AuCu3-type In$_{3}$U
functional: PBEsol+SOC
magnetic moment: 0.00 μ_B/atom

AuMn$_{3}$Ta$_{2}$ in P6$_{3}$/mmc
functional: PBEsol
bulk elastic modulus: 262 GPa

W$_{2}$TiTa in Fm$\bar{3}$m
functional: PBEsol
volume per atom: 16.0 Å3/atom

Cs2NiCl5 in P4/mmm
functional: HSE06
longitudinal wave velocity of the polycrystalline aggregate: 2.635 km s⁻¹
polycrystalline transverse sound velocity: 1.535 km s⁻¹
Debye temperature from elastic constants: 157.3 K

Mg2Zn3S2Te3 in R3m
functional: r2SCAN+rVV10
calculated direct gap E$_{g}$,dir: 1.085 eV

CrTiWC$_{3}$ in P$\bar{6}$m2, ordered P$\bar{6}$m2 structure with 0% unlike-atom pairs
functional: PET-OMat-S (machine-learned potential)
energy relative to the P3m1 ordering: 26.12 meV per atom

In$_{2}$AlMnCa in P4/mmm, lattice parameters set to BaMnAlIn$_{2}$ values
functional: r2SCAN
remark: doubtful
magnetic moment: 0.40 μ_B/atom

MnSrCl$_{4}$ in P2/m, UUD spin structure
functional: r2SCAN+rVV10
largest atomic spin magnetic moment: 4.545 μ_B
relative total energy (ferromagnetic start = 0): -0.279 meV per Mn atom

Cd6SSeTe4 in P3m1
functional: Stillinger-Weber (force field)
remark: without LO-TO splitting
top zone-centre optical mode: 334 cm-1

Ca3MgZn2N2As2 in Pm
functional: DD-r2SCANH
calculated direct gap E$_{g}$,dir: 1.335 eV
median ħω of optical transitions: 4.609 eV

AlCu$_{2}$Ag$_{2}$ in Imm2, uniaxially strained by -3% along [100], zero transverse strain
functional: PBEsol
calculated band gap E$_{g}$: 0.00 eV

Cs2TlCl5 in I4mm
functional: PET-OMat-S (machine-learned potential)
E$_{form}$: -1.57 eV atom⁻¹